{"formula": "clean Si(111)-2×2 with adatoms", "case": "band of the symmetric Si-H stretch of SiH3 bonded to Si (one mode per cell) at the reacting site after the step SiH4(g) → SiH3* + H* (at an adatom and the nearest rest atom (bare Si and bare Si)), 1.5 nm² cell", "xc": "r2SCAN+rVV10", "remark": "not checked against measurements; this method's intensities are noisy on Si and Ge, and weak ones by twofold or more; the product may have lower forms", "infrared intensity (per cell, field normal to the surface) [km/mol]": 23}
{"formula": "OH-terminated α-cristobalite SiO₂(101) with 4.9 single Si-OH groups per nm²", "case": "band of the bend of OH bonded to Si (mixed with the motion of the slab's own bonds; Si-O stretch of OH bonded to Si; the higher in wavenumber of 2 such; 3 modes per cell) at the reacting site before the step O-H* + HfCl4 → O-HfCl3* + HCl, simulation cell of 1.6 nm²", "xc": "PBEsol", "remark": "not checked against measurements", "infrared intensity (per cell, field normal to the surface) [km/mol]": 27}